{"formula": "Zr3Cd4", "sg": "I4/mmm", "xc": "r²SCAN", "V/N [Å³/atom]": 21.5}
{"formula": "ZrTiMo", "sg": "Imma", "xc": "r²SCAN", "V/N [Å³/atom]": 18.5}
{"formula": "orthorhombic ScNiSi3", "sg": "Cmmm", "xc": "r2SCAN+rVV10", "V/N [Å³/atom]": 15.0}
{"formula": "cubic ScZr3N4", "sg": "Pm-3m", "xc": "r2SCAN+rVV10", "V/N [Å³/atom]": 11.8}
{"formula": "trigonal PbGe2I6", "sg": "P-31m", "xc": "r2SCAN+rVV10", "V/N [Å³/atom]": 38.0}
{"formula": "monoclinic Cu2Ga2TeS3", "sg": "C2", "xc": "r²SCAN", "V/N [Å³/atom]": 20.6}
{"formula": "In5Sn2Bi5", "sg": "C2/m", "xc": "r2SCAN+rVV10", "V/N [Å³/atom]": 28.8}
{"formula": "monoclinic BiInO4", "sg": "P2/c", "xc": "r2SCAN+rVV10", "V/N [Å³/atom]": 13.0}